First-principles data

formula & functional & result \\
\hline
Ir Σ3(112) GB + O (interstitial, site 1) & r²SCAN & excess volume per unit grain boundary area 0.594 angstrom; specific resistance γ$_{R}$ 0.6624 fΩ m² \\
Σ = 9 (221) grain boundary in Cu with solute S in interstitial void 3 & r²SCAN & excess volume per unit grain boundary area 1.01 angstrom; specific resistance γ$_{R}$ 0.7776 fΩ m² \\
a Σ5(310) grain boundary in Cu & PET-MAD (a learned potential, grain ang: 22, relaxed ang: 14) & excess volume per unit grain boundary area 0.290 angstrom \\
Ru (20-21) grain boundary with C at interstitial site 1 & r²SCAN & excess volume per unit grain boundary area 0.301 angstrom; specific resistance γ$_{R}$ 0.5619 fΩ m² \\